- Sr4As2O (I4/mmm), Gd on Sr's site, site 4c at 0 0.5 0: r²SCAN+rVV10 with HSE06 band edges (remark: further charges may be stable; 4f levels left out) donor level (+/0) above Ev 1.82 eV, donor level (+/0) below Ec 0.01 eV
- ordered Mg₀.₈Zn₀.₂O (C2/m, no. 12), native Mg interstitial: HSE06 hybrid DFT (remark: further charges may be stable) double donor level (2+/+) above Ev 3.78 eV, double donor level (2+/+) below Ec 1.61 eV, donor level (+/0) above Ev 4.35 eV, donor level (+/0) below Ec 1.05 eV
- Ba3MgIr2O9 (P63/mmc): r2SCAN meta-GGA principal component of the electric field gradient at the iridium site 20.2 ×10²¹ V/m², Ir quadrupolar asymmetry parameter ηQ 0.04
- Be₂KB₃O₇ (C2/c, no. 15), at 600 kelvin: r2SCAN meta-GGA median mean free path (MFP) of heat-conducting phonons 4.5 nm, κ-weighted median phonon relaxation time 1.7 ps
- Pt2MnGa (I4/mmm): r²SCAN with spin–orbit coupling anisotropy constant K -3.53 MJ/m³, magnetocrystalline energy -1.3 meV per magnetic atom
- Fe₄ZrSi₂ (Pnnm, no. 58): r²SCAN with spin–orbit coupling Zr orbital moment for magnetization along the a axis -0.013 μ_B, m_orb(Zr) for M ∥ c -0.017 μ_B
- Sr4AsNTe (Cmcm): r²SCAN with spin–orbit coupling (remark: The undoped crystal's own electrons and holes change the coefficient by 10 μV/K or more up to 10¹⁹ per cm³ at 900 K, and the second set's often at heavier doping and lower temperature too. Those values hang on the gap, and on giving electrons and holes the same relaxation time. r2SCAN usually makes a gap too narrow. HSE06 gives these bands a gap of 1.13 eV) intrinsic carrier conc. (T = 300 K) 2.7e+13 cm^-3
- CaWO4 (I41/a), Ca on W's site, in the growth that favours it most: r²SCAN with HSE06 band edges (remark: further charges may be stable) formation energy in the +2 charge state with the Fermi level at the valence band maximum 2.35 eV, formation energy in the +1 charge state with the Fermi level at the valence band maximum 3.46 eV, formation energy in the 0 charge state with the Fermi level at the valence band maximum 5.17 eV, formation energy in the -1 charge state with the Fermi level at the valence band maximum 7.22 eV, formation energy in the -2 charge state with the Fermi level at the valence band maximum 9.78 eV, formation energy in the -3 charge state with the Fermi level at the valence band maximum 12.57 eV
- Pt₃RhNi₆ (P2₁/m, no. 11): r2SCAN meta-GGA Rh quadrupolar asymmetry parameter ηQ 0.21
- normal spinel Mg2TiO4 (Fd-3m), interstitial Ti: r²SCAN with HSE06 band edges number of unpaired electrons per defect of charge 0 2
- AcFe₂RhO₈ (P2/m, no. 10): r²SCAN with spin–orbit coupling anisotropy constant K 0.18 MJ/m³, magnetocrystalline energy 0.058 meV per magnetic atom
- VCuRb₂S₄ (Fddd, no. 70): r²SCAN+rVV10 and r²SCAN hole polaron effective mass 7.3 m0
- PtFe₂Ge (P4/mmm, no. 123): r2SCAN meta-GGA magnitude of e²qQ/h at the Ge site 0.275 MHz, highest Ge NQR frequency 0.046 MHz
- BaNb₂O₁₁P₂ (R3̄c, no. 167), conduction electrons: HSE06 with spin–orbit coupling largest ratio of power factor to scattering time at 300 K 26 ×10¹⁰ W/(m K² s), largest ratio of power factor to scattering time at 600 K 36 ×10¹⁰ W/(m K² s), largest ratio of power factor to scattering time at 900 K 41 ×10¹⁰ W/(m K² s)
- GeSbTe glass (atomic ratio Ge:Sb:Te = 17:36:47): r²SCAN with HSE06's shift (remark: a learned potential made the glass; this method failed a lab check: Tauc gap, between like materials) theoretical Tauc gap 0.499 eV
- ZnAl₀.₇₅V₁.₂₅O₄ (I4₁/a, no. 88), chemically disordered alloy: r²SCAN+U energy of mixing 13.6 meV atom⁻¹, regular solution parameter Ω 0.203 eV per shared site, net magnetic spin moment μ_spin 0.00 Bohr magnetons per atom
- Ga₂Pt₂TiCa (P3̄m1, no. 164): r2SCAN meta-GGA principal component of the electric field gradient at the platinum site 31.3 ×10²¹ V/m², Pt quadrupolar asymmetry parameter ηQ 0.00
- MgZn4O5 (P3m1), interstitial Zn, in the growth that favours it most: r²SCAN with HSE06 band edges (remark: further charges may be stable) formation energy in the +2 charge state with the Fermi level at the valence band maximum -1.75 eV
- Ba₄Te₃ (R3̄m, no. 166): r²SCAN+rVV10 N(EF) 0.26 per eV per atom, unrenormalized Sommerfeld coefficient γ0 4.34 mJ/(mol K²)
- Ga₉Co₂Ca₃ (Immm, no. 71): r2SCAN meta-GGA ⟨q_Bader⟩(Ca) 1.33 e, ⟨q_Bader⟩(Co) -0.25 e, ⟨q_Bader⟩(Ga) -0.39 e
- Pd3AuSn (Cmcm): r2SCAN meta-GGA principal component of the electric field gradient at the gold site -14.7 ×10²¹ V/m², Au quadrupolar asymmetry parameter ηQ 0.49, magnitude of e²qQ/h at the Au site 194 MHz, highest Au NQR frequency 101 MHz
- IrRuMnV (F4̄3m, no. 216): r²SCAN with spin–orbit coupling anisotropy constant K -0.32 MJ/m³, magnetocrystalline energy -0.11 meV per magnetic atom
- Fe₂NaBr₈ (P1̄, no. 2): r²SCAN+U+rVV10 magnetization M 0.0 Bohr magnetons per atom
- ScKO₂ (R3̄m, no. 166), Fe-for-Sc substitution, in the growth environment that most promotes this defect: r²SCAN with HSE06 band edges formation energy in the +1 charge state with the Fermi level at the valence band maximum -0.60 eV
- FeTa₆As₂ (P6̄2m, no. 189): r²SCAN with spin–orbit coupling anisotropy constant K 0.61 MJ/m³, magnetocrystalline energy 0.56 meV per magnetic atom
- HfPd2Pt5 (Fmmm): r2SCAN meta-GGA magnitude of e²qQ/h at the Pd site 9.56 MHz, highest Pd NQR frequency 2.62 MHz
- film of trigonal SiO₂(011̄1) on cubic Bi₁₂GeO₂₀(100): r²SCAN+rVV10 with HSE06 band edges (remark: this method missed its lab check) conduction band step from the substrate to the film 3.28 eV
- Fe₁₂P₅ (R32, no. 155): r²SCAN with spin–orbit coupling anisotropy constant K -0.77 MJ/m³, magnetocrystalline energy -0.083 meV per magnetic atom
- InIrNi₂B (P4/mmm, no. 123): r2SCAN meta-GGA magnitude of e²qQ/h at the Ir site 468 MHz, highest Ir NQR frequency 234 MHz
- Ga₀.₁₈₇₅Al₀.₈₁₂₅N–Al₀.₈₁₂₅In₀.₁₈₇₅N heterointerface, (0001) orientation, at the in-plane lattice constant of GaN: HSE06 with spin–orbit coupling (remark: this method failed a lab check: barrier for holes) valence band step from the second layer to the first layer -0.021 eV
- trirutile WCr₂O₆: r²SCAN with spin–orbit coupling anisotropy constant K -0.027 MJ/m³, magnetocrystalline energy -0.0079 meV per magnetic atom
- AuSc₂Se (R3̄m, no. 166): r2SCAN meta-GGA principal component of the electric field gradient at the gold site -39.8 ×10²¹ V/m², Au quadrupolar asymmetry parameter ηQ 0.00